Computed values

Formula; Symmetry; Functional; States at the Fermi level [per eV per atom]
tetragonal Sc5Rh4Au intermetallic; P4/mmm, tetragonal; r2SCAN; 0.35
tetragonal MnFeIr4Ga2 intermetallic; P4/mmm, tetragonal; r2SCAN; 0.20
orthorhombic Y3Rh intermetallic; Pnma, orthorhombic; r2SCAN; 0.91
half-Heusler HfIrBi; F-43m; r2SCAN; 0.005
Ta6Mo2Rh; C2/m; r2SCAN; 0.37
Sc6SnSi2Se3; C2/m; r2SCAN; 0.23
trigonal Ti8Sn4ON3; P-3m1, trigonal; r2SCAN; 0.77
monoclinic copper oxide (Cu3O4); P21/c, monoclinic; r2SCAN; 0.35
hexagonal calcium platinum gallium germanide (Ca3PtGa3Ge2); P-62m, hexagonal; r2SCAN; 0.26
tetragonal Ti5In4 intermetallic; I4/mmm, tetragonal; r2SCAN; 0.55
SbS; P-3m1; r2SCAN+rVV10; 0.044
tetragonal strontium calcium ruthenium oxide (SrCaRuO4); I4mm, tetragonal; r2SCAN; 0.24
monoclinic Pd3Zn7 intermetallic; C2/m, monoclinic; r2SCAN; 0.30
hexagonal ZrZn5 intermetallic; P6/mmm, hexagonal; r2SCAN; 0.33
Ba4Au3Bi; I4/mmm; r2SCAN; 0.67
tetragonal ordered Zr2Sn0.5Ge0.5; P4/mcc, tetragonal; r2SCAN; 0.48
orthorhombic Ca2Rh2ZnAl intermetallic; Ibam, orthorhombic; r2SCAN; 0.43
cubic BaNiZn3 intermetallic; Pm-3m, cubic; r2SCAN; 0.31
CaAg4Ga2; P42/mnm; r2SCAN; 0.36
trigonal bismuth tin iridium oxide (BiSnIrO6); P-31c, trigonal; r2SCAN; 0.34
tetragonal ScTiAl6 intermetallic; P4/mmm, tetragonal; r2SCAN; 0.35
hexagonal zirconium palladium arsenide (ZrPdAs); P-62m, hexagonal; r2SCAN; 0.67
rhombohedral zinc rhodium oxide (Zn3Rh3O8); R-3m, rhombohedral; r2SCAN; 0.20
Hf3Ir6Si5; Pmmn; r2SCAN; 0.25